Simulation summary

Q: What does HISS give for Re3TiS4Se4 (No. 156)?
A: The mean density of states in a window of roughly ±0.4 eV centred on E_F is 0.475 states/eV per atom.

Task: estimate the r²SCAN result for Ca2CrO4 (I4/mmm) (spins ferromagnetic).
Answer: mean density of states in a window of roughly ±0.4 eV centred on E_F 0.308 states/eV per atom, DOS spin polarization near E_F 99.92 % and largest local magnetic moment (spin contribution) 1.922 μB

Q: What does PBEsol give for Co6Al5Ga3 (Pm) (Pm order with 50% unlike pairs)?
A: The mean density of states in a window of roughly ±0.4 eV centred on E_F is 0.705 states/eV per atom and the E_rel (reference: Pm ordering, 75% unlike pairs) is 1.359 meV atom⁻¹.

Task: estimate the r2SCAN-L result for Rb2LiNiF6 (Fm-3m) (spins ferromagnetic).
Answer: mean density of states in a window of roughly ±0.4 eV centred on E_F 0.265 states/eV per atom, DOS spin polarization near E_F 98.67 % and largest local magnetic moment (spin contribution) 0.892 μB

Task: estimate the r²SCAN result for MoNbSe4 (No. 51).
Answer: mean density of states in a window of roughly ±0.4 eV centred on E_F 0.517 states/eV per atom

Task: estimate the PBEsol result for AlNi6Fe5 (No. 71) (+1.5% uniaxial strain along [001], other dimensions held).
Answer: mean density of states in a window of roughly ±0.4 eV centred on E_F 0.797 states/eV per atom, DOS spin polarization near E_F -36.55 %, largest local magnetic moment (spin contribution) 2.684 μB, strain energy 1.897 meV atom⁻¹ and uniaxial stress (tension positive) 3.764 GPa

Q: What does vdW-DF give for TiW3Zr2C6 (No. 99) (+1% biaxial strain in the (100) plane)?
A: The mean density of states in a window of roughly ±0.4 eV centred on E_F is 0.386 states/eV per atom.

Task: estimate the vdW-DF-cx result for MoWSi4 (P4/nmm).
Answer: mean density of states in a window of roughly ±0.4 eV centred on E_F 0.107 states/eV per atom

Task: estimate the PBEsol result for Sr2Bi2S7 (Imma).
Answer: mean density of states in a window of roughly ±0.4 eV centred on E_F 0.252 states/eV per atom

Q: What does r²SCAN give for Mg4CaSr5Ba6 (No. 12) (+2% biaxial strain in the (010) plane, other dimensions held)?
A: The mean density of states in a window of roughly ±0.4 eV centred on E_F is 1.203 states/eV per atom and the avg. in-plane stress (+ = tension) is 0.543 GPa.

Task: estimate the PBEsol result for Nb7Ta4 (No. 2).
Answer: mean density of states in a window of roughly ±0.4 eV centred on E_F 1.395 states/eV per atom

Q: What does r²SCAN give for Hf2TiO5 (Cmc21) (at 8 GPa) (remark: doubtful: the cell's symmetry or starting geometry may have kept it from a lower structure)?
A: The mean density of states in a window of roughly ±0.4 eV centred on E_F is 0.261 states/eV per atom, the DOS spin polarization near E_F is 52.47 % and the largest local magnetic moment (spin contribution) is 1.131 μB.

Q: What does rVV10 give for C9H7Sb3 (No. 2)?
A: The mean density of states in a window of roughly ±0.4 eV centred on E_F is 0.121 states/eV per atom.

Task: estimate the rev-vdW-DF2 result for TaWMo2Se8 (P-6m2) (+3% biaxial strain in the (0001) plane, other dimensions held).
Answer: mean density of states in a window of roughly ±0.4 eV centred on E_F 0.216 states/eV per atom, strain energy 23.66 meV atom⁻¹ and avg. in-plane stress (+ = tension) 5.794 GPa

Q: What does r²SCAN give for WAlInSe6 (No. 163)?
A: The mean density of states in a window of roughly ±0.4 eV centred on E_F is 0.403 states/eV per atom.

Task: estimate the HSE12s+SOC result for Bi2ZrTi3P2 (No. 187).
Answer: mean density of states in a window of roughly ±0.4 eV centred on E_F 0.353 states/eV per atom

Q: What does PBEsol give for Pt2MnZr (No. 119) (spins parallel)?
A: The mean density of states in a window of roughly ±0.4 eV centred on E_F is 0.513 states/eV per atom, the DOS spin polarization near E_F is -42.48 % and the largest local magnetic moment (spin contribution) is 3.382 μB.

Task: estimate the PBEsol result for Pd8YLa3Cd4 (No. 166).
Answer: mean density of states in a window of roughly ±0.4 eV centred on E_F 0.485 states/eV per atom

Q: What does PBEsol give for La4Eu4Sb3As (No. 38)?
A: The mean density of states in a window of roughly ±0.4 eV centred on E_F is 2.652 states/eV per atom, the DOS spin polarization near E_F is 73.64 % and the largest local magnetic moment (spin contribution) is 6.920 μB.

Task: estimate the HSEsol+SOC result for La8Sb3As2S3 (No. 12) (+1% uniaxial strain along [001]).
Answer: mean density of states in a window of roughly ±0.4 eV centred on E_F 0.307 states/eV per atom

Q: What does BEEF-vdW give for PtAsS (No. 198)?
A: The mean density of states in a window of roughly ±0.4 eV centred on E_F is 0.471 states/eV per atom.

Q: What does r²SCAN give for Ti8Fe6CoIr (I4/mmm) (remark: doubtful)?
A: The mean density of states in a window of roughly ±0.4 eV centred on E_F is 0.515 states/eV per atom, the DOS spin polarization near E_F is 28.10 %, the G_VRH is 88.44 GPa, the isotropic Young's modulus in the Voigt–Reuss–Hill (VRH) scheme is 217.4 GPa, the elastic stiffness coefficient c11 is 244.1 GPa and the elastic stiffness coefficient c12 is 79.32 GPa.

Task: estimate the PBEsol+SOC result for SrCaPd8Sn4 (I422) (on the lattice of SrCaNi8Sn4).
Answer: mean density of states in a window of roughly ±0.4 eV centred on E_F 0.368 states/eV per atom

Task: estimate the r²SCAN result for Sb6GaP4As3 (No. 160) (on the lattice of In6GaP4As3).
Answer: mean density of states in a window of roughly ±0.4 eV centred on E_F 0.466 states/eV per atom